Task: estimate the DD-PBE0 on HSE06 geometries result for Ga_Al-V_Al in sapphire (aluminium oxide) (charge -1, spin 1, about C1 symmetry, nucleus: O with 4 Al at 1.86 to 2.01 Å, 2.5 Å from the atom with the most spin).
Answer: a_iso(¹⁷O) -8.54 MHz, uniaxial hyperfine constant b of the oxygen-17 nucleus (A∥ = a + 2b) -7.70 MHz and site spin magnetisation (Voronoi-cell integration) 0.085 electrons

Task: estimate the DD-PBE0 on HSE06 geometries result for Tc on Si's site in α-quartz SiO2 (P3221) (charge -1, spin 2, about C2 symmetry, nucleus: O with 2 Si at 1.61 to 1.63 Å, 4.24 Å from the atom with the most spin, mean of 2 alike).
Answer: a_iso(¹⁷O) -0.54 MHz, uniaxial hyperfine constant b of the oxygen-17 nucleus (A∥ = a + 2b) -0.29 MHz, electric quadrupole interaction constant eQV_zz/h of O-17 -4.83 MHz and site spin magnetisation (Voronoi-cell integration) 0.004 electrons

Q: What does PBEsol on HSE06 geometries give for Mg_In-Zr_In in bixbyite indium sesquioxide (Ia-3, cubic) (charge +1, spin 1/2, on the In site with 6 O at a mean 2.18 Å and the In site with 6 O at a mean 2.19 Å, about C1 symmetry, nucleus: O with 4 In at 2.13 to 2.32 Å, 2.66 Å from the atom with the most spin)?
A: The a_iso(¹⁷O) is -9.90 MHz, the uniaxial hyperfine constant b of the oxygen-17 nucleus (A∥ = a + 2b) is -27.0 MHz, the electric quadrupole interaction constant eQV_zz/h of O-17 is -2.10 MHz and the site spin magnetisation (Voronoi-cell integration) is 0.170 electrons.

Task: estimate the r2SCAN on HSE06 geometries result for Al_Ge-H_i in hexagonal germanium oxide (charge +1, spin 1/2, about C1 symmetry, nucleus: O with 1 Al at 1.69 Å and 1 Ge at 1.73 Å, 2.8 Å from the atom with the most spin) (remark: HSE06, which gave the structure, may spread the hole too far; in a test radical the isotropic part was over 25% off the all-electron value).
Answer: a_iso(¹⁷O) -7.93 MHz and uniaxial hyperfine constant b of the oxygen-17 nucleus (A∥ = a + 2b) -13.7 MHz

Task: estimate the PBEsol on HSE06 geometries result for N on O's site next to a vacancy of Y in cubic Y2O3 (Ia-3) (charge -3, spin 1/2, on the Y site with 6 O at a mean 2.28 Å, about C1 symmetry, nucleus: O with 3 Y at 2.13 to 2.23 Å, 3.25 Å from the atom with the most spin).
Answer: a_iso(¹⁷O) -2.26 MHz, uniaxial hyperfine constant b of the oxygen-17 nucleus (A∥ = a + 2b) -3.07 MHz, electric quadrupole interaction constant eQV_zz/h of O-17 -1.22 MHz and site spin magnetisation (Voronoi-cell integration) 0.021 electrons

Task: estimate the r2SCAN on HSE06 geometries result for N_O-Si_Zr in monoclinic zirconium oxide (P21/c, monoclinic) (charge 0, spin 1/2, on the O site with 4 Zr at a mean 2.21 Å, about C1 symmetry, nucleus: O with 1 Si at 1.65 Å and 2 Zr at 2.09 to 2.19 Å, 2.66 Å from the atom with the most spin) (remark: this charge is never the stable one; in a test radical the isotropic part was over 25% off the all-electron value).
Answer: a_iso(¹⁷O) -7.33 MHz and uniaxial hyperfine constant b of the oxygen-17 nucleus (A∥ = a + 2b) -4.01 MHz

Q: What does r2SCAN on HSE06 geometries give for Mg_Ti-H_i in anatase titania (charge 0, spin 1/2, about Cs symmetry, nucleus: O with 3 Ti at 1.91 to 2.00 Å, 2.7 Å from the atom with the most spin, mean of 2 alike) (remark: this charge is never the stable one; in a test radical the isotropic part was over 25% off the all-electron value)?
A: The a_iso(¹⁷O) is -11.8 MHz and the uniaxial hyperfine constant b of the oxygen-17 nucleus (A∥ = a + 2b) is -7.98 MHz.

Task: estimate the r2SCAN on HSE06 geometries result for W on Hf's site next to a vacancy of Hf in monoclinic HfO2 (P21/c) (charge -3, spin 1/2, about C1 symmetry, nucleus: O with 1 W at 1.85 Å and 1 Hf at 2.01 Å, 1.85 Å from the atom with the most spin) (remark: in a test radical the isotropic part was over 25% off the all-electron value).
Answer: a_iso(¹⁷O) -4.90 MHz and uniaxial hyperfine constant b of the oxygen-17 nucleus (A∥ = a + 2b) -12.0 MHz

Task: estimate the HSE06 result for Si_Ga-Ti_Ga in monoclinic gallia (charge +1, spin 1/2, on the Ga site with 4 O at a mean 1.84 Å and the Ga site with 6 O at a mean 2.00 Å, about Cs symmetry, nucleus: O with 2 Ga at 1.85 Å and 1 Ti at 1.96 Å, 1.96 Å from the atom with the most spin).
Answer: a_iso(¹⁷O) 4.08 MHz, uniaxial hyperfine constant b of the oxygen-17 nucleus (A∥ = a + 2b) 0.54 MHz, electric quadrupole interaction constant eQV_zz/h of O-17 5.15 MHz, electric field gradient asymmetry parameter 0.49, site spin magnetisation (Voronoi-cell integration) -0.004 electrons and l = 0 projected spin population in the atom's PAW sphere -0.001 electrons

Task: estimate the HSE06 result for the point defect Cr_Hf in hafnium zirconate (HfZrO4) (Pc, monoclinic) (polar orthorhombic phase, Hf and Zr in alternate (001) planes, charge 0, spin 1, about C1 symmetry, nucleus: O with 1 Cr at 1.87 Å and 2 Zr at 2.08 to 2.21 Å, 1.87 Å from the atom with the most spin).
Answer: a_iso(¹⁷O) 3.50 MHz, uniaxial hyperfine constant b of the oxygen-17 nucleus (A∥ = a + 2b) -4.28 MHz, electric quadrupole interaction constant eQV_zz/h of O-17 -4.27 MHz, electric field gradient asymmetry parameter 0.73, site spin magnetisation (Voronoi-cell integration) -0.012 electrons and l = 0 projected spin population in the atom's PAW sphere -0.001 electrons

Task: estimate the PBEsol on HSE06 geometries result for Sr_La-V_O in hexagonal lanthanum(III) oxide (charge 0, spin 1/2, on the O site with 6 La at a mean 2.73 Å, about Cs symmetry, nucleus: O with 4 La at 2.30 to 2.45 Å, 2.3 Å from the atom with the most spin).
Answer: a_iso(¹⁷O) -5.02 MHz, uniaxial hyperfine constant b of the oxygen-17 nucleus (A∥ = a + 2b) -0.62 MHz, electric quadrupole interaction constant eQV_zz/h of O-17 -0.50 MHz and site spin magnetisation (Voronoi-cell integration) 0.005 electrons

Q: What does r2SCAN on HSE06 geometries give for Si_Hf-V_O in hafnon (hafnium orthosilicate) (charge -1, spin 1/2, about C1 symmetry, nucleus: O with 2 Si at 1.67 to 1.76 Å and 1 Hf at 2.23 Å, 1.76 Å from the atom with the most spin) (remark: in a test radical the isotropic part was over 25% off the all-electron value)?
A: The a_iso(¹⁷O) is -13.6 MHz and the uniaxial hyperfine constant b of the oxygen-17 nucleus (A∥ = a + 2b) is -4.76 MHz.